* germanium (100) surface in the 2×1 reconstruction with one hydrogen atom at each end of every dimer, etch step (*Ge)GeF3 + HF(g) → *GeH + GeF4(g) (HF breaking the last Ge-Ge back bond; once the site has reacted with 2 HF), in-plane cell area of 1.28 nm²: r2SCAN+rVV10 (remark: may include the relief of strain in an etched pit) length of the new Ge-H bond in the product 1.54 Å
* Si0.5Ge0.5(100)-(2×1), with one H on each dimer atom, etch step (*Si)2(*SiH)GeH + H(g) → (*Si)(*SiH)GeH2 + *Si• (H• breaking the Ge-Si back bond, from the Ge side), at a site where one Ge atom starts bonded to H at 1.54, Si at 2.40, Si at 2.41, Si at 2.44 Å, 1.22 nm² cell: r2SCAN+rVV10 (remark: one random arrangement of the alloy) length of the new Ge-H bond in the product 1.55 Å